Calculated properties

formula  space group  system  theory  density of states within about 0.4 eV of the Fermi level [states/eV per atom]
Yb4As3  I-43d  neutral Yb vacancy, 28-atom cell  r²SCAN  0.658